Computed values

| Formula | System | Method | Remark | Result |
|---|---|---|---|---|
| solution-phase reaction SiH3F + H2O2 → H2O + SiH2F(OH) (solvent: water) | 1 mol dm⁻³ in pure water, undissociated forms, no explicit solvent | ωB97M-V/C-PCM//B3LYP-D4 | checked against only a few measurements | Gibbs free energy of reaction at 25 °C -440.9 kJ/mol |
| the aqueous reaction H2O + H10O7Si5 (SMILES O[Si]1(O)O[SiH2]O[SiH2]O[SiH2]O[SiH2]O1) → Si(OH)3(OSiH2OSiH2OSiH2OSiH2OH) | undissociated molecules at 1 mol/L in pure water, no explicit solvent | ωB97M-V/C-PCM//B3LYP-D4 | checked against only a few measurements | Gibbs free energy of reaction at 25 °C 24.4 kJ/mol |
| the aqueous reaction HF + Si(OH)3(OSiF(OSi(OH)3)2) → Si(OH)4 + Si(OH)3(OSiF2(OSi(OH)3)) | undissociated molecules at 1 mol/L in pure water, no explicit solvent | r²SCAN-D4/SMD//B3LYP-D4 | checked against only a few measurements; the continuum hydrates HF too weakly | Gibbs free energy of reaction at 25 °C -15.6 kJ/mol |
| formation of Al(OH)2(ONH2)(H2O) and Si(OH)4 from NH2OH and Si(OH)3(OAl(OH)2(H2O)) in an aqueous medium | 1 mol dm⁻³ in pure water, undissociated forms, no explicit solvent | ωB97M-V/C-PCM//B3LYP-D4 | checked against only a few measurements | Gibbs free energy of reaction at 25 °C -4.9 kJ/mol |
| solution-phase reaction HF + Si(NH2)2(NHSiH3)2 → NH3 + SiF(NH2)(NHSiH3)2 (solvent: water) | 1 mol dm⁻³ in pure water, undissociated forms, no explicit solvent | r²SCAN-D4/SMD//B3LYP-D4 | checked against only a few measurements; the continuum hydrates HF too weakly | Gibbs free energy of reaction at 25 °C -96.0 kJ/mol |
| aqueous reaction H3PO4 + Zr(OH)3(OSi(OH)3) → Si(OH)3(OP(O)(OH)2) + Zr(OH)4 | 1 mol dm⁻³ in pure water, undissociated forms, no explicit solvent | LC-ωPBE-D3(BJ)/SMD//B3LYP-D4 | checked against only a few measurements | Gibbs free energy of reaction at 25 °C 20.5 kJ/mol |
| solution-phase reaction CH3C(O)OOH + SiH(SiH3)(OSiH3)2 → CH3COOH + Si(OH)(SiH3)(OSiH3)2 (solvent: water) | 1 mol dm⁻³ in pure water, undissociated forms, no explicit solvent | PBE0-D3(BJ)/SMD//B3LYP-D4 | checked against only a few measurements | Gibbs free energy of reaction at 25 °C -442.9 kJ/mol |
| aqueous-phase reaction of Zn(OH)(OIn(OH)2(H2O))(H2O)2 with H2O to give In(OH)3(H2O) and Zn(OH)2(H2O)2 | 1 mol dm⁻³ in pure water, undissociated forms, no explicit solvent | ωB97M-V/C-PCM//B3LYP-D4 | checked against only a few measurements | Gibbs free energy of reaction at 25 °C 79.0 kJ/mol |
| formation of Si(OH)4 and SiH3(CH2SiH3) from H2O and Si(OH)3(CH(SiH3)2) in an aqueous medium | 1 mol dm⁻³ in pure water, undissociated forms, no explicit solvent | ωB97M-V/C-PCM//B3LYP-D4 | checked against only a few measurements | Gibbs free energy of reaction at 25 °C -95.3 kJ/mol |
| solution-phase reaction H2O + Si(OH)3(GeH3) → Si(OH)4 + GeH4 (solvent: water) | 1 mol dm⁻³ in pure water, undissociated forms, no explicit solvent | ωB97M-V/SMD//B3LYP-D4 | checked against only a few measurements | Gibbs free energy of reaction at 25 °C -111.5 kJ/mol; electronic energy of reaction -97.9 kJ/mol |
| aqueous reaction HF + [Si(OH)3(OIn(OH)3)]⁻ → Si(OH)4 + [InF(OH)3]⁻ | 1 mol dm⁻³ in pure water, undissociated forms, no explicit solvent | r²SCAN-D4/SMD//B3LYP-D4 | checked against only a few measurements; the continuum hydrates HF too weakly; continuum solvation is poor at so high a charge | Gibbs free energy of reaction at 25 °C -28.4 kJ/mol |
| the aqueous reaction H3PO4 + H6O10Si6 (SMILES O[Si]12O[SiH]3O[SiH]4O[SiH](O3)O[SiH](O[SiH](O4)O1)O2) → H9O14PSi6 (SMILES O=P(O)(O)O[Si]1(O)O[SiH]2O[SiH]3O[SiH](O)O[SiH](O3)O[SiH](O2)O1) | undissociated molecules at 1 mol/L in pure water, no explicit solvent | ωB97M-V/SMD//B3LYP-D4 | checked against only a few measurements | Gibbs free energy of reaction at 25 °C 24.6 kJ/mol; electronic energy of reaction -28.8 kJ/mol |
| the aqueous reaction HF + Ge(OH)(SiH3)3 → GeF(OH)(SiH3)2 + SiH4 | undissociated molecules at 1 mol/L in pure water, no explicit solvent | ωB97M-V/C-PCM//B3LYP-D4 | checked against only a few measurements | Gibbs free energy of reaction at 25 °C -57.6 kJ/mol |
| solution-phase reaction NH2OH + Si(OH)(NHSiH3)3 → Si(OH)(ONH2)(NHSiH3)2 + SiH3(NH2) (solvent: water) | 1 mol dm⁻³ in pure water, undissociated forms, no explicit solvent | ωB97M-V/C-PCM//B3LYP-D4 | checked against only a few measurements | Gibbs free energy of reaction at 25 °C -26.3 kJ/mol |
| solution-phase reaction CH3C(O)OOH + SiH(OH)(SiH3)2 → CH3COOH + SiH(OH)(SiH3)(OSiH3) (solvent: water) | 1 mol dm⁻³ in pure water, undissociated forms, no explicit solvent | PBE0-D3(BJ)/SMD//B3LYP-D4 | checked against only a few measurements | Gibbs free energy of reaction at 25 °C -501.0 kJ/mol |
| the aqueous reaction H2O + H16O2Si10 (SMILES O[Si]1(O)[SiH]2[SiH2][SiH]3[SiH2][SiH]([SiH2]2)[SiH2][SiH]1[SiH2]3) → H18O3Si10 (SMILES O[Si](O)(O)[SiH]1[SiH2][SiH]2[SiH2][SiH2][SiH2][SiH]([SiH2]2)[SiH2]1) | undissociated molecules at 1 mol/L in pure water, no explicit solvent | ωB97M-V/SMD//B3LYP-D4 | checked against only a few measurements | Gibbs free energy of reaction at 25 °C -79.0 kJ/mol; electronic energy of reaction -101.0 kJ/mol |